Simulation summary

According to DFT-LDA, the (001) surface of RuBiO4 [P21/c] (7.3 Å film) has a conduction band minimum below the vacuum level of 5.19 eV. At the DFT-LDA level, substitutional Sb on the S site (next to 1 Pt and 2 Zr) in ZrPt2S2Se4 [Cm] (12.5% Sb) shows a theoretical energy separation between the highest filled and lowest empty states of 0.000 eV. At the r²SCAN level, substitutional Zn on the Pt site in L12 Pt3Ag (1 in 24) shows a unit-cell parameter a of 3.968 angstrom, a mean distance between the dopant and its 12 nearest neighbours of 2.783 angstrom and a relative change in volume per atom of -0.235 %. At the HSE level, LaPt3Sn [P4mm] shows a DOS near E_F (about ±0.4 eV) of 0.339 states/eV per atom.